{"compound": "PuSr2NaTe4", "space_group": "P2/m", "method": "r2SCAN+rVV10", "net magnetic moment [μB per atom]": 0.00}
{"compound": "PtAcH2", "space_group": "R-3m", "method": "r2SCAN", "states at the Fermi level per eV per atom of its element (Ac 6d)": 0.81, "states at the Fermi level per eV per atom of its element (Ac 5f)": 0.089, "states at the Fermi level per eV per atom of its element (Pt 5d)": 0.13, "states at the Fermi level per eV per atom of its element (H 1s)": 0.023}
{"compound": "MgTe", "space_group": "R3m", "method": "r2SCAN+rVV10", "bulk modulus [GPa]": 38}
{"compound": "Cr2V4O13", "space_group": "P21/c", "method": "r2SCAN+U", "hole mass (along a) [m_e]": 5.4, "hole mass (along b) [m_e]": 8.6}